DFT results

r²SCAN gives Mg5HfAu6 (space group Immm, #71) a width of hyperbolic range of 0.00 eV and a mean interband ε2 from 800 to 2500 nm of 61.
r2SCAN+rVV10 gives C12H5Cl5 (space group P-1) a mean Bader charge (C) of 0.05 e, a mean Bader charge (H) of 0.09 e and a mean Bader charge (Cl) of -0.22 e.
HSE gives Mg14CoMnO16 (space group P4/mmm, #123) a computed band gap of 3.6 eV.
HSE predicts that barite (BaSO4) has a computed band gap of 8.1 eV.
r²SCAN predicts that Rb2Cd2PoO6 (space group C2/m) has a mean electron effective mass of 0.51 electron masses.
r²SCAN gives LaNi2Zn9 (space group I41/amd, #141) a computed band gap of 0.0 eV.
r²SCAN gives Ba6Ca5 (space group Immm, #71) a volume of 57 Å³ per atom.
r²SCAN gives Heusler ErPd2In a unscreened plasma energy of free electrons of 6.10 eV, a lowest plasmon of 12.26 eV, a plasmonic quality −ε1/ε2 at 633 nm of 1.6, a sunlight absorbed by an opaque piece of 32 %, a daylight through a 10 nm film of 59 % and a mean interband ε2 from 800 to 2500 nm of 30.